DFT results

## Mg2YSnN [P4/mmm]
DFT (PBEsol) results
remark: doubtful
electrical resistivity at 300 K: 39.8 μΩ cm